Computed values

* free-standing HfO$_2$ slab (parent phase: polar orthorhombic Pca21, orientation: (100), cation layers: 6), polar axis ∥ c, uncapped, 1×2 cell, Hf-site Mg doping in the surface cation plane, 1 Mg and 1 O vacancy per 51 Å²: r2SCAN+rVV10 (remark: this method missed its lab check; the doped film is only metastable; the doped film is only metastable with the dopants in the middle; includes a rearrangement of a face with the dopants in the middle) segregation energy from the film's middle (negative if favorable) -1.421 eV per Mg
* unsupported 6-cation-layer Hf$_{0.5}$Zr$_{0.5}$O$_2$ (101) slab cleaved from the tetragonal P42/nmc phase, (hkl) relative to a 3.6 Å × 3.6 Å × 5.2 Å cell, planes alternately Hf and Zr, adsorbate-free, 1 Mg on Hf sites with 1 V_O per 45 Å² cell, dopants one cation layer below the surface: PBEsol on r2SCAN+rVV10 geometries (remark: the same calculation in r2SCAN+rVV10 missed its lab check; the doped film is only metastable; includes the doped film's leaving its phase with the dopants in the middle) segregation energy from the film's middle (negative if favorable) -0.196 eV per Mg